Calculated properties

According to r²SCAN, Si4GeCSn2 in Pm has an average volume per atom of 21 Å³/atom.